Calculated properties

PET-OMat-S (machine-learned potential) run on SnLa₂Te (R3̄m) finished: atomic volume = 35.3 A^3/atom
DFT-PBEsol run on MgRh2AgB (P4/mmm) finished: density of electronic states g(E) within roughly 0.2 eV on either side of the Fermi level = 0.172 states/eV per atom, isotropic shear modulus μ (Hill approximation) = 65.50 GPa, Hill Young's modulus E_H = 173.6 GPa, elastic constant C11 = 343.4 GPa, elastic constant C12 = 114.1 GPa, elastic constant C13 = 71.19 GPa